Computed values

In2TeO6 (space group P321), O vacancy, site 6g at 0.13 0.59 0.27, in the growth that favours it most
functional: r²SCAN with HSE06 band edges
remark: further charges may be stable
formation energy E_f of the defect with charge +2 for a Fermi level at the top of the valence band: -2.54 eV
formation energy E_f of the defect with charge +1 for a Fermi level at the top of the valence band: -0.54 eV
formation energy E_f of the defect with charge 0 for a Fermi level at the top of the valence band: 1.65 eV